{"compound": "IrTi4C2", "space_group": "Cmcm", "system": "Ir-193 Moessbauer spectrometry", "method": "DFT-r2SCAN", "ΔE_Q(Ir) [mm/s]": -4.23, "EFG V_zz (Ir) [×10²¹ V/m²]": -27.3, "EFG asymmetry (Ir)": 0.17}
{"compound": "AuRuY2", "space_group": "P4/mmm", "system": "Au-197 Moessbauer spectrometry", "method": "DFT-r2SCAN", "ΔE_Q(Au) [mm/s]": -0.86, "EFG V_zz (Au) [×10²¹ V/m²]": -8.12, "EFG asymmetry (Au)": 0.00}
{"compound": "Al2Au2AgCa", "space_group": "P-3m1", "system": "Au-197 Moessbauer spectrometry", "method": "DFT-r2SCAN", "ΔE_Q(Au) [mm/s]": 1.29, "EFG V_zz (Au) [×10²¹ V/m²]": 12.1, "EFG asymmetry (Au)": 0.00}
{"compound": "IrCuBaO6", "space_group": "C2", "system": "Ir-193 Moessbauer spectrometry", "method": "DFT-r2SCAN", "ΔE_Q(Ir) [mm/s]": 4.46, "EFG V_zz (Ir) [×10²¹ V/m²]": 28.3, "EFG asymmetry (Ir)": 0.37}
{"compound": "IrPd2S2", "space_group": "Ibam", "system": "Ir-193 Moessbauer spectrometry", "method": "DFT-r2SCAN", "ΔE_Q(Ir) [mm/s]": 1.40, "EFG V_zz (Ir) [×10²¹ V/m²]": 9.02, "EFG asymmetry (Ir)": 0.15}
{"compound": "AgIrZr4", "space_group": "P4/mmm", "system": "Ir-193 Moessbauer spectrometry", "method": "DFT-r2SCAN", "ΔE_Q(Ir) [mm/s]": -2.00, "EFG V_zz (Ir) [×10²¹ V/m²]": -13.0, "EFG asymmetry (Ir)": 0.00}
{"compound": "AuMnCs2Br6", "space_group": "I4/mmm", "system": "Au-197 Moessbauer spectrometry", "method": "r²SCAN+rVV10", "ΔE_Q(Au) [mm/s]": 0.48, "EFG V_zz (Au) [×10²¹ V/m²]": 4.51, "EFG asymmetry (Au)": 0.00}
{"compound": "AuPd8Sr3", "space_group": "R-3m", "system": "Au-197 Moessbauer spectrometry", "method": "DFT-r2SCAN", "ΔE_Q(Au) [mm/s]": -3.60, "EFG V_zz (Au) [×10²¹ V/m²]": -33.9, "EFG asymmetry (Au)": 0.00}
{"compound": "PdIr2Mg8", "space_group": "Immm", "system": "Ir-193 Moessbauer spectrometry", "method": "DFT-r2SCAN", "ΔE_Q(Ir) [mm/s]": -0.80, "EFG V_zz (Ir) [×10²¹ V/m²]": -4.92, "EFG asymmetry (Ir)": 0.60}
{"compound": "Sc6AuSe5", "space_group": "C2/m", "system": "Au-197 Moessbauer spectrometry", "method": "DFT-r2SCAN", "ΔE_Q(Au) [mm/s]": 0.34, "EFG V_zz (Au) [×10²¹ V/m²]": 2.85, "EFG asymmetry (Au)": 0.84}
{"compound": "IrRh9Fe2", "space_group": "P4/mmm", "system": "Ir-193 Moessbauer spectrometry", "method": "DFT-r2SCAN", "ΔE_Q(Ir) [mm/s]": -0.44, "EFG V_zz (Ir) [×10²¹ V/m²]": -2.85, "EFG asymmetry (Ir)": 0.00}
{"compound": "Pt2AuAl4", "space_group": "C2/m", "system": "197Au Mössbauer spectrum", "method": "DFT-r2SCAN", "ΔE_Q(Au) [mm/s]": -4.28, "EFG V_zz (Au) [×10²¹ V/m²]": -38.5, "EFG asymmetry (Au)": 0.55}